First-principles data

C-type yttrium(III) oxide, V_O–V_O complex, charge -1, spin 1/2, about C2 symmetry, nucleus: O with 4 Y at 2.22 to 2.34 Å, 2.34 Å from the atom with the most spin, mean of 2 alike | HSE06 | p-orbital spin population in the atom's PAW sphere 0.008 electrons